rhombohedral Ba2SrWO6 (No. 148) by r2SCAN → ρ_calc 6.73 g/cc, crystal binding energy relative to isolated atoms 6.08 eV/atom
orthorhombic TaCoAs (No. 62) by PBE → E_form -0.41 eV/atom
trigonal LiV2Br6 (No. 149) by r²SCAN+U → ρ_calc 4.46 g/cc, E_compound − E_competing phases 83 meV per atom
Ca2PI (R-3m) by HSE06 → computed bandgap 2.35 eV